* tetragonal InPd₂Zr(110) surface in P4/mmm, 4.8 Å film: r2SCAN meta-GGA vacuum work function 4.11 eV
* cubic ZnCuRhHf(110) surface in F-43m, 4.4 Å film: DFT (PBEsol) vacuum work function 4.02 eV